DFT results

RPBE run on 6-atom iron nucleus on the clean ZrN(100) surface, unreacted adsorbed state (remark: the same calculation in r2SCAN+rVV10 missed its lab check; its magnetic state differs between methods; the flat form isn't level) finished: heaped or upright minus flat-lying energy difference = -0.53 eV
rev-vdW-DF2 run on Zn_6/SiO₂(101) (α-cristobalite, 2.4 OSiMe3 nm⁻², 2.4 OH nm⁻²), unreacted adsorbed state (remark: the same calculation in r2SCAN+rVV10 missed its lab check; may include a change of the surface itself; an atom lies within the surface; the flat form isn't level) finished: heaped or upright minus flat-lying energy difference = -0.45 eV
r²SCAN+rVV10 run on a 6-atom Re cluster on bare AlN(10-10), unreacted with the surface (remark: this method missed its lab check; a larger cell may hold a lower, longer shape; the flat form isn't level) finished: heaped or upright minus flat-lying energy difference = 0.93 eV
GGA-PBEsol run on Nb cluster with 6 atoms on Ag(111), unreacted adsorbed state (remark: the same calculation in r2SCAN+rVV10 missed its lab check) finished: heaped or upright minus flat-lying energy difference = 0.41 eV
rev-vdW-DF2 run on a 3-atom Mg cluster on bare β-Si3N4(0001), unreacted with the surface (remark: the same calculation in r2SCAN+rVV10 missed its lab check; an atom lies within the surface; the surface is metastable, as it has a lower form) finished: heaped or upright minus flat-lying energy difference = 0.74 eV
GGA-PBEsol run on supported Co_3 cluster on bare α-MoO₃(010), unreacted adsorbed state (remark: the same calculation in r2SCAN+rVV10 missed its lab check; may include a change of the surface itself; an atom lies within the surface) finished: heaped or upright minus flat-lying energy difference = 0.08 eV
RPBE run on a 3-atom Re cluster on Ir(111), unreacted with the surface (remark: the same calculation in r2SCAN+rVV10 missed its lab check) finished: heaped or upright minus flat-lying energy difference = 1.85 eV
r²SCAN+rVV10 run on Nb cluster with 5 atoms on Ta(110), unreacted adsorbed state (remark: this method missed its lab check) finished: heaped or upright minus flat-lying energy difference = 0.76 eV
RPBE run on 4-atom Al cluster on θ-TaN(0001) with a full layer of NH in the sites of the next N, unreacted adsorbed state (remark: the same calculation in r2SCAN+rVV10 missed its lab check; rests on an intact structure that is metastable against reacting with the surface; an idealized termination) finished: heaped or upright minus flat-lying energy difference = -1.15 eV
GGA-PBEsol run on 4-atom Au cluster on hydroxylated monoclinic HfO₂(1̄11), with 2.3 terminal OH and 2.3 bridging OH per nm², unreacted adsorbed state (remark: the same calculation in r2SCAN+rVV10 missed its lab check) finished: heaped or upright minus flat-lying energy difference = 0.48 eV
GGA-PBEsol run on 4-atom bismuth cluster supported on hydroxylated α-Al₂O₃(0001) bearing 15.3 bridging OH per square nanometre, unreacted adsorbed state (remark: the same calculation in r2SCAN+rVV10 missed its lab check; the flat form isn't level) finished: heaped or upright minus flat-lying energy difference = -1.82 eV
RPBE run on a 4-atom In cluster on TiN(111), with a full layer of F in the places of the next N, unreacted with the surface (remark: the same calculation in r2SCAN+rVV10 missed its lab check; an idealized termination) finished: heaped or upright minus flat-lying energy difference = 0.39 eV